DFT results

| Compound | Space group | System | Method | Remark | Result | lab value |
|---|---|---|---|---|---|---|
| 6H-silicon carbide | - | -1.5% uniaxial strain along [0001] | PBEsol | - | hole mass (harmonic mean over directions) 0.516 m_e; energy relative to the unstrained cell 4.074 meV/atom; uniaxial stress, positive in tension -8.220 GPa | unstrained SiC (6H, P63mc): hole mass 1 m_e |
| CdZn2S2Te | P3m1 | - | PBEsol | doubtful: the gap is so narrow that the bands may be inverted | hole mass (harmonic mean over directions) 0.183 m_e | - |
| MgZnSe2 | P3m1 | - | LDA | - | hole mass (harmonic mean over directions) 0.335 m_e; shear modulus (Hill average) 20.48 GPa; Young's modulus (Hill average) 55.13 GPa; elastic constant C11 89.02 GPa; elastic constant C12 47.06 GPa | - |
| rock-salt sodium fluoride | Fm-3m, No. 225 | at 3 GPa | PBEsol | - | hole mass (harmonic mean over directions) 2.220 m_e | - |
| alpha-quartz beryllium fluoride | - | - | LDA | doubtful | hole mass (harmonic mean over directions) 5.476 m_e | - |
| NaSbF6 (sodium hexafluoroantimonate) | Fm-3m, No. 225 | -1.5% uniaxial strain along [111] | PBEsol | doubtful | hole mass (harmonic mean over directions) 5.128 m_e | - |
| anti-CdCl2-type cesium oxide | R-3m, No. 166 | - | PBEsol | - | hole mass (harmonic mean over directions) 2.311 m_e; shear modulus (Hill average) 3.31 GPa; Young's modulus (Hill average) 8.47 GPa; elastic constant C11 23.06 GPa; elastic constant C12 7.13 GPa | - |
| CaF2 (calcium fluoride) | Fm-3m, No. 225 | +1% biaxial strain in the (111) plane | PBE+D3 | - | hole mass (harmonic mean over directions) 2.042 m_e; energy relative to the unstrained cell 1.042 meV/atom; mean in-plane stress, positive in tension 1.172 GPa | - |
| scheelite-type strontium molybdate | - | - | LDA | doubtful | hole mass (harmonic mean over directions) 2.327 m_e | - |
| InBN2 | P-4m2, No. 115 | - | mBJ | - | hole mass (harmonic mean over directions) 0.492 m_e | - |
| defect chalcopyrite cadmium gallium telluride | I-4, No. 82 | - | LDA | - | hole mass (harmonic mean over directions) 0.186 m_e | - |
| A-type lanthanum oxide | - | - | RPBE | doubtful | hole mass (harmonic mean over directions) 1.931 m_e | - |
| rhombohedral KNbO3 | R3m | -2.25% biaxial strain in the (0001) plane, other dimensions held | RPBE | doubtful | hole mass (harmonic mean over directions) 1.810 m_e | - |
| zinc-blende AlAs | F-43m | - | PBE+D3 | doubtful | hole mass (harmonic mean over directions) 0.236 m_e | - |
| VFeP | F-43m | - | PBEsol | doubtful: the gap is so narrow that the bands may be inverted | hole mass (harmonic mean over directions) 0.996 m_e | - |
| KLaS2 | R-3m | at 3 GPa | PBEsol | - | hole mass (harmonic mean over directions) 0.722 m_e | - |
| T2-Al2MgC2 | - | - | LDA (VWN) | - | hole mass (harmonic mean over directions) 0.616 m_e | - |
| wurtzite MgTe | P63mc | - | PBE+D3(BJ) | - | hole mass (harmonic mean over directions) 0.468 m_e | - |
| GaAl3Sb4 | I-42m | - | PBEsol | - | hole mass (harmonic mean over directions) 0.139 m_e | - |
| zinc-blende ZnS | - | -1% uniaxial strain along [110] | PBEsol | - | hole mass (harmonic mean over directions) 0.355 m_e; shear modulus (Hill average) 34.48 GPa; Young's modulus (Hill average) 90.60 GPa; energy relative to the unstrained cell 0.726 meV/atom; Poisson's ratio (Hill average) 0.314 | unstrained ZnS (cubic, F-43m): shear modulus 33 GPa (polycrystal, 293 K); unstrained ZnS (zinc blende, F-43m): Young's modulus 74.5 GPa; unstrained ZnS (zincblende, F-43m): hole mass 0.59 m_e (300 K), Poisson's ratio 0.318 (polycrystal, CVD multispectral grade) |
| LiNa2F3 | Immm, No. 71 | - | PW91 | doubtful | hole mass (harmonic mean over directions) 2.785 m_e | - |
| zinc-blende indium phosphide | - | - | GLLB-SC | - | hole mass (harmonic mean over directions) 0.181 m_e | hole mass 0.4 m_e (298 K) |
| wurtzite AlN | P63mc | +1% biaxial strain in the (10-10) plane | PBEsol | - | hole mass (harmonic mean over directions) 0.646 m_e; shear modulus (Hill average) 119.2 GPa; Young's modulus (Hill average) 296.1 GPa; energy relative to the unstrained cell 2.525 meV/atom; mean in-plane stress, positive in tension 3.901 GPa | unstrained AlN (P63mc): shear modulus 137 GPa (ceramic, 298 K), Young's modulus 308 GPa (ceramic, 298 K, dense) |
| ordered Sc0.5In0.25Al0.25N | Cmmm, No. 65 | - | mBJ | - | hole mass (harmonic mean over directions) 0.436 m_e | - |
| AlYN2 | P3m1, No. 156 | - | PBEsol | - | hole mass (harmonic mean over directions) 1.895 m_e; shear modulus (Hill average) 42.51 GPa; Young's modulus (Hill average) 115.7 GPa; elastic constant C11 200.0 GPa; elastic constant C12 92.72 GPa | - |
| K3P (potassium phosphide) | Fm-3m, No. 225 | - | r2SCAN | doubtful | hole mass (harmonic mean over directions) 1.297 m_e | - |
| AlGaInP3 | P3m1, No. 156 | - | r2SCAN+D3(BJ) | - | hole mass (harmonic mean over directions) 0.276 m_e; shear modulus (Hill average) 45.88 GPa; Young's modulus (Hill average) 116.5 GPa; elastic constant C11 152.1 GPa; elastic constant C12 52.54 GPa | - |
| PbFCl-type SrFI | - | on the lattice of BaFI | LDA | doubtful | hole mass (harmonic mean over directions) 2.192 m_e | - |
| α-alane (aluminum hydride) | - | - | PBEsol | - | hole mass (harmonic mean over directions) 1.044 m_e; shear modulus (Hill average) 47.31 GPa; Young's modulus (Hill average) 99.91 GPa; elastic constant C11 86.81 GPa; elastic constant C12 -9.53 GPa | - |
| ordered K2Te0.75Se0.25 | Pm-3m, No. 221 | - | PBEsol | doubtful | hole mass (harmonic mean over directions) 7.845 m_e | - |
| chromatite (calcium chromate) | - | - | r2SCAN | - | hole mass (harmonic mean over directions) 4.735 m_e | - |
| ordered Mg0.5Zn0.5O | P3m1, No. 156 | +3% uniaxial strain along [0001] | LDA | doubtful | hole mass (harmonic mean over directions) 0.770 m_e | - |